First-principles data

Calculations on P21/c-phase HfO$_{2}$ with 3.12% of the cation sites taken by Gd and 1.56% of the anion sites taken by F (stress-free, one quasi-random Hf31GdO63F cell) with r²SCAN (remark: not checked against measurements) yield an ε$_{∞}$ (mean) of 4.51.